Calculated properties

With r2SCAN+rVV10, we obtain for trigonal strontium subnitride (Sr$_{2}$N) in P-3m1, trigonal an exfoliation energy (E$_{exf}$) of 62.0 meV Å⁻², an energy per atom required to isolate a layer from the bulk of 260 meV/atom, an exfoliation energy relative to a lower-energy bulk stacking of 62.5 meV Å⁻², a monolayer density of states at the Fermi level of 0.53 per eV per atom and a work function W of the 2D sheet of 3.57 eV.

Calculations on a beryllium-for-boron substitution complexed with hydrogen at an interstitial site (Be$_\text{B}$–H$_\text{i}$) in cubic boron nitride (BN) in F-43m, cubic with r²SCAN yield a (2-/0) thermodynamic transition level above the valence band edge of 4.34 eV.

Calculations on F on O's site next to Ga on Mg's site in MgO in Fm-3m with r²SCAN yield a binding energy of the complex (energy cost of separating the pair) for F$_\text{O}$ (q = +1) + Ga$_\text{Mg}$ (q = +1) → (F$_\text{O}$–Ga$_\text{Mg}$) (q = +2) of -0.59 eV and a binding energy of the complex (energy cost of separating the pair) for F$_\text{O}$ (q = +1) + Ga$_\text{Mg}$ (q = -1) → (F$_\text{O}$–Ga$_\text{Mg}$) (q = 0) of 1.44 eV.

With r²SCAN, we obtain for an aluminum-for-hafnium substitution complexed with a magnesium-for-hafnium substitution (AlHf–MgHf) in ferroelectric orthorhombic hafnium oxide (remark: the host may rearrange around Al_Hf–Mg_Hf(-1)) a metastable (2-/-) thermodynamic transition level above the valence band edge of 0.99 eV.

With r2SCAN+rVV10, we obtain for the (11-1) surface of AgGaTeSe in Cc (ending in Ag over Se, from the bulk band edges) an electron affinity (EA) of 4.6 eV.

With r2SCAN with HSE06 band edges, we obtain for a nickel-for-astatine substitution (NiAt) in triclinic GeAt$_{4}$O$_{12}$ in P-1, triclinic (lattice site 2i, frac. coords [0.01, 0.72, 0.33]) a zero-phonon line energy E$_{ZPL}$ for capture of a hole by the defect with charge -3 of 1.93 eV, a d$_{FC}$ (hole capture, initial charge state -3) of 0.83 eV, an average phonon energy ⟨ħω⟩ for hole trapping at a defect of charge -3 of 36 meV, a classical hole capture barrier (q = -3) of 0.36 eV, an emission peak energy for radiative hole capture in charge state -3 of 1.09 eV and a luminescence band width at room temperature for capture of a hole by the defect with charge -3 of 0.53 eV.

With r2SCAN with HSE06 band edges, we obtain for V on Zr's site in ZrO2 in P42/nmc (remark: further charges may be stable) an unpaired-spin count for q = +1 of 0.00, an unpaired-spin count for q = 0 of 1, an unpaired-spin count for q = -1 of 2 and an unpaired-spin count for q = -2 of 3.

Calculations on the stannite copper manganese tin selenide(001) surface in I-42m, tetragonal (outermost layer half a layer of Cu, subsurface 2 Se, pattern: 1 of 2 that end so) with r²SCAN yield a surface energy σ of 0.3 J m⁻².

With r²SCAN, we obtain for the cubic Li$_{2}$AgPb(100) surface in F-43m, cubic (outermost layer LiPb, subsurface LiAg and, on the other side, outermost layer LiAg, subsurface LiPb) an average surface energy of 0.79 J m⁻² and a tensile surface stress averaged over both faces and all in-plane directions of 0.6 N/m.

Calculations on the tetragonal AgBS$_{2}$(103) surface in I-42d, tetragonal (outermost layer Ag, subsurface S and, on the other side, outermost layer S, subsurface B) with r²SCAN yield an average surface energy of 0.35 J m⁻², an empty surface state depth below E$_{C}$ of 0.42 eV and a tensile surface stress averaged over both faces and all in-plane directions of 0.7 N/m.

Calculations on a dilute Cu solute in NbMn2 in P63/mmc with r²SCAN (remark: it replaces Mn; with a chemical potential of -0.08 eV for the replaced atom) yield an enthalpy of solution from the pure element of 0.18 eV.

Calculations on the (110) face of monoclinic thallium(I) trithiocarbonate (Tl$_{2}$CS$_{3}$) in C2/c, monoclinic (outermost layer Tl, subsurface S, from the bulk band edges) with r2SCAN+rVV10 yield an ionization potential (IP) of 4.9 eV.

With r2SCAN+rVV10, we obtain for electron self-trapping in 3R-molybdenum ditelluride (remark: no self-trapped carrier was found) a trapping energy of 0.00 eV.

With HSE06, we obtain for the (001) surface of Mg2Sn2AsP3 in C2 (ending in half a plane of As over Mg, from the bulk band edges) an electron affinity (EA) of 3.1 eV.

With r2SCAN with HSE06 band edges, we obtain for a rhodium-for-silicon substitution (RhSi) in orthorhombic disilicon dinitride oxide (Si$_{2}$ON$_{2}$) in Cmc2$_{1}$, orthorhombic a zero-phonon energy for electron capture at a centre of charge 0 of 3.64 eV, a Franck-Condon shift d$_{FC}$ for capture of an electron by a center of charge 0 of 0.91 eV, an average vibrational quantum for electron capture by a centre of charge 0 of 82 meV, a classical nonradiative multiphonon (NMP) barrier for electron capture in charge state 0 of 2.06 eV, a vertical emission energy for radiative electron capture by the 0 state of 2.73 eV and a free-to-bound emission linewidth at room temperature (electron capture in charge state 0) of 0.67 eV.

With r2SCAN+rVV10, we obtain for tetragonal EuYbH$_{2}$I$_{2}$ in P4mm, tetragonal an E_above_hull of 12 meV/atom, an E$_{coh}$ per atom of 3.33 eV per atom, a density of 6.77 g/cc and a heat of formation with spin-orbit effects included of -1.268 eV per atom.